Calculated properties

MACE-MPA-0 (machine-learned potential) predicts that CoRuNiSi6 (P3m1) has a K0 of 168 GPa.
MACE-MPA-0 (machine-learned potential) gives NaInAs (C2/m) a K0 of 27 GPa.
SevenNet-l3i5 (machine-learned potential) predicts that Cs3 Na1 O8 (C2/m) has a K0 of 20 GPa.
SevenNet-0 (machine-learned potential) gives Ba3 Sn1 Te4 (Pmm2) a K0 of 30 GPa.
PET-OMat-S (machine-learned potential) predicts that Al4 Cu1 Pt2 (C2/m) has a K0 of 115 GPa.
PBEsol gives Co3CuO (Pm-3m) a K0 of 214 GPa.
r²SCAN gives P1 Sc2 Se1 (Pmmn) (cell parameters taken from Sc2AsSe) a K0 of 77 GPa.
MACE-MPA-0 (machine-learned potential) predicts that Al1 Ni4 Pt3 (Pmm2) has a K0 of 211 GPa.
LDA predicts that Co4 In1 Ni1 (P-6m2) has a K0 of 195 GPa.
PBEsol predicts that Pb2AlTaO6 (Fm-3m) has a K0 of 188 GPa.
PBEsol gives La2Rh3Ag (R-3m) a K0 of 134 GPa.
SevenNet-0 (machine-learned potential) predicts that strontium pyroniobate (C2/m) has a K0 of 72 GPa.